Simulation summary

When Ca2AuCu intermetallic in Amm2, no. 38 is calculated with GGA-PBEsol, the lowest zone-centre optic mode frequency (negative when imaginary) is 91.63 cm⁻¹, the λe-ph is 0.221 and the average distance an electron travels between collisions at 300 K is 13.68 nm.

We ran HSE06 on antifluorite K2Te (+1.5% strain applied along the [001] axis) and found that its calculated energy band gap is 2.88 eV.

When TiNb2N (titanium niobium nitride) in P4/nmm, no. 129 is calculated with r2SCAN+SOC, the electronic DOS in a window of about ±0.2 eV centered on the Fermi energy is 0.696 states/eV per atom.

When ScNbSn intermetallic in P4/nmm, no. 129 is calculated with HSE06, the formation energy is -0.52 eV per atom.

We ran GGA-PBEsol on Li2MgZnH6 in R3 (at 6 GPa) and found that its calculated energy band gap is 2.53 eV.

We ran rVV10 on ordered SnSe0.75S1.25 in Cm, no. 8 (remark: without LO-TO splitting) and found that its maximum zone-center phonon frequency (no LO-TO splitting) is 290 cm⁻¹.

We ran HSE06 on BaNi2Al2 intermetallic in C2/m, no. 12 and found that its calculated energy band gap is 0.00 eV.

When ordered BeZn1.5Cd0.5SeTe2 in C2, no. 5 is calculated with PBEsol0, the calculated minimum direct band gap is 2.653 eV.

When TiMoPd intermetallic in P4/nmm, no. 129 (at the lattice parameters of VMoPd) is calculated with vdW-DF3-opt2, the electronic DOS in a window of about ±0.2 eV centered on the Fermi energy is 0.623 states/eV per atom.

When ordered AuGaS0.5Se1.5 in C2, no. 5 is calculated with r²SCAN, the Voigt–Reuss–Hill shear modulus is 15.76 GPa, the isotropic Young's modulus in the Voigt–Reuss–Hill (VRH) scheme is 40.62 GPa, the Poisson's ratio νH in the Hill approximation is 0.289, the vL (polycrystal) is 2.764 km/s, the polycrystalline transverse sound velocity is 1.506 km/s and the ΘD (elastic) is 173.5 K.

We ran LDA on AgNa2ORbS in Pmn2_1, no. 31 and found that its volume per atom is 22.5 Å³/atom.

We ran rVV10 on S3Se5Sn3Ti in P3m1, no. 156 and found that its volume per atom is 24.8 Å³/atom.

We ran GGA-PBEsol on tetragonal OPd (+3% strain applied along the [001] axis) and found that its calculated energy band gap is 0.00 eV. Measurements on unstrained OPd (P42/mmc) find a band gap of 1.0 eV.

When AuAg3 intermetallic in I4/mmm, no. 139 ((001)-plane biaxial strain: -1%) is calculated with LDA, the electronic DOS in a window of about ±0.2 eV centered on the Fermi energy is 0.266 states/eV per atom and the Fermi-surface average of vF is 12.73 10⁵ m/s.

When Sc3Pd2Ni intermetallic in P4/mmm, no. 123 is calculated with GGA-PBEsol (remark: without LO-TO splitting), the maximum zone-center phonon frequency (no LO-TO splitting) is 248 cm⁻¹.

When Sc2SbTe in P4/mmm is calculated with SCAN+rVV10, the volume per atom is 25.2 Å³/atom.

When Ta2Nb2CN3 in Pmm2 is calculated with r²SCAN, the electronic DOS in a window of about ±0.2 eV centered on the Fermi energy is 0.411 states/eV per atom.

When Ga2AlN3 (gallium aluminum nitride) in P3m1, no. 156 is calculated with PET-MAD-S 1.6+D3(BJ) (machine-learned potential), the volume per atom is 11.0 Å³/atom.

When CuAl2-type FeGe2 (-2.4% strain applied along the [001] axis) is calculated with GGA-PBEsol, the total magnetic moment per atom is 0.37 Bohr magnetons per atom.

When VCuNi intermetallic in P-6m2, no. 187 is calculated with optB86b-vdW, the volume per atom is 11.8 Å³/atom.

When CdN2Si in I-42d, no. 122 is calculated with GGA-PBEsol, the volume per atom is 11.8 Å³/atom.

When Zn3In2O6 (zinc indium oxide) in R3m, no. 160 ((0001)-plane biaxial strain: +1.5%) is calculated with PET-OMAD-S (machine-learned potential), the strain-induced change in total energy is 4.742 meV atom⁻¹ and the half-trace of the in-plane stress tensor (compression negative) is 3.846 GPa.

When Hg5MgSe2Te4 in P3m1, no. 156 is calculated with M05, the calculated minimum direct band gap is 1.036 eV.

When Ti4AuInN2 (titanium gold indium nitride) in P-6m2, no. 187 is calculated with GGA-PBEsol, the elastic modulus C33 is 300.2 GPa, the elastic modulus C44 is 87.65 GPa, the Poisson's ratio νH in the Hill approximation is 0.276, the vL (polycrystal) is 5.960 km/s, the polycrystalline transverse sound velocity is 3.316 km/s and the ΘD (elastic) is 461.4 K.